Computed values

| formula | space group | system | theory | remark | average in-plane normal stress (+ tensile, − compressive) [GPa] |
|---|---|---|---|---|---|
| WTeMo2O12 | Cm | -1% equibiaxial strain in (001) | DFT-PBEsol | - | -4.177 |
| PbCd2F6 | I4/mmm | +3% biaxial strain parallel to (001), zero out-of-plane strain | DFT-PBE | - | 4.963 |
| Cd3SeTe2 | C222 | -4.5% biaxial strain in the (100) plane | DFT-r2SCAN | - | -3.359 |
| zinc blende Si0.5Ge0.5 | - | -2.25% biaxial strain parallel to (001), zero out-of-plane strain | DFT-PBEsol | - | -4.783 |
| ordered Ge0.5Si2.5N4 | Pm | -1.6% equibiaxial strain in (010) | DFT (LDA) | - | -8.872 |
| Ge2HfN4 | Pm | +3% equibiaxial strain in (010) | DFT-PBEsol | - | 9.004 |
| ordered Ge0.5Si0.5O2 | P2/c | +2% biaxial strain parallel to (001), zero out-of-plane strain | DFT-PBE | - | 10.15 |
| RbCuAlN2 | P-4m2 | -1% equibiaxial strain in (001) | DFT-PBE | doubtful | -1.563 |